DFT results

the reaction Zr(cyclo[C(CH2)CHCHCHCH])(CH3O)(MeCp)(CH3)* → Zr(CH3O)(MeCp)(CH3)* + cyclo[C(CH2)CHCHCHCH]* on Si-terminated ZrSi2(021) (axes c < a < b) was studied in rev-vdW-DF2 (remark: this method missed its lab check), where its barrier height from the adsorbed reactant to the transition state equals 1.39 eV. A Cl atom (in ClF, which has no bond to the surface; bonded to F; accepting 2 H bonds from N) of reacted ClF3 (split into ClF2 (on Ti) and F (on Ti)) on TiN(111), with a full layer of NH in the places of the next N (coverage 1.08 per nm²) was studied in r2SCAN+rVV10 (remark: an idealized termination; other products may be lower), where its bond length d(Cl-F) equals 1.70 Å, its closest H···acceptor contact distance in hydrogen bonds received from N–H groups equals 2.49 Å and its height h above the top non-H atom of the adsorbate-free slab equals 3.0 Å. Pt on Ge's site at the 90° Shockley partial in Ge [No. 227] (Burgers vector 1/6⟨112⟩, line along ⟨110⟩, glide plane (111), core structure: glide set, with the double-period reconstruction, one defect per 16.1 Å of line) was studied in HSE06 on r2SCAN geometries (remark: the same calculation in r2SCAN missed its lab check in Si; an electronic state is unsure), where its binding energy to the dislocation (positive = attractive) for a mid-gap Fermi level, charge state -2 at the core and 0 in the bulk equals 1.11 eV, its binding energy to the dislocation in charge state 0 (positive = attractive) equals 0.99 eV and its binding energy to the dislocation in charge state -1 (positive = attractive) equals 1.13 eV. the metathesis reaction CuCl + Ga(CH$_3$)$_3$ → Cu(CH$_3$) + Ga(CH$_3$)$_2$Cl in the gas phase was studied in PW6B95-D3(BJ)//ωB97X-D3(BJ) (remark: not checked against measurements), where its ΔH of reaction at 298 K equals -12.0 kJ mol⁻¹.